Computed values

formula & space group & functional & centre of the most intense infrared absorption band [cm^-1] & infrared intensity I$_{IR}$ of the strongest IR-active phonon [km/mol] & sum of IR intensities [km/mol] & largest ω$_{LO}$ among the polar modes [cm^-1] \\
\hline
LuGaO3 & P63cm & r²SCAN & 331 & 1101 & 3420 & 715 \\
Ba$_2$La$_2$Cu$_2$Ti$_2$O$_{11}$ & #123 & r2SCAN and HSE06 & 22 & 4728 & 23983 & 760 \\
CuSnIrS$_4$ & #74 & r²SCAN & 267 & 241 & 829 & 389 \\
K2Mo2O7 & P-1 & r²SCAN & 669 & 2287 & 7113 & 957 \\
K$_2$Sn$_2$O$_3$ & #199 & r²SCAN & 531 & 2897 & 5159 & 701 \\
SrRuTaO$_6$ & #149 & r2SCAN and HSE06 & 418 & 6498 & 10755 & 723 \\
SnNbO$_4$ & #8 & r²SCAN & 497 & 1478 & 10228 & 863 \\
MnAgF₆ & #2 & r2SCAN+U and HSE06 & 544 & 1039 & 3079 & 730 \\
BaNi$_3$V$_2$O$_8$(OH)$_2$ & #166 & r2SCAN+U and HSE06 & 3252 & 7016 & 17927 & 3321 \\
Mn3Cr2Si3O12 & Ia-3d & r2SCAN+U and HSE06 & 831 & 4856 & 15936 & 1002 \\
ScF3 & R-3c & r²SCAN & 464 & 1045 & 2114 & 671 \\
BaLaSe2F & P4/nmm & r2SCAN+rVV10 and r2SCAN & 203 & 398 & 1488 & 344 \\
ZnSb$_2$O$_4$ & #135 & r²SCAN & 572 & 1431 & 4982 & 717 \\
TlInS2 & R-3m & r²SCAN & 170 & 1389 & 2312 & 285 \\
Sr$_4$CrTaO$_8$ & #65 & r2SCAN+U and HSE06 & 387 & 2656 & 13101 & 769 \\
chalcopyrite CuBSe2 & I-42d & r²SCAN & 579 & 416 & 881 & 595 \\